Simulation summary

[r²SCAN] tetragonal TaNbRu (#107): density of states within about 0.2 eV of the Fermi level = 0.896 states/eV per atom, mean Fermi velocity = 3.881 10⁵ m/s
[WC] tetragonal HfZrMo₂ (#123): density of states within about 0.2 eV of the Fermi level = 1.625 states/eV per atom, mean Fermi velocity = 4.065 10⁵ m/s